Simulation summary

compound; symmetry; case; theory; nearest-neighbor distance averaged over all atoms [Å]; film thickness measured between the outermost atomic centers [Å]; shortest interatomic distance d_min [Å]
tetragonal WGeSi; I4mm; (110)-oriented surface, 11.6 Å film; DFT-PBE; 2.567; 9.719; 2.496